DFT results

Calculations on monoclinic Cu3InO2 in P2 (+3.6% (001) biaxial strain) with r2SCAN (remark: doubtful: the gap is so narrow that the bands may be crossed or inverted) yield a calculated min. direct gap of 0.031 eV.

With PBE+D3(BJ), we obtain for rhombohedral ordered Ge0.5Si0.5N in R3m an average electron effective mass of 0.49 m_e.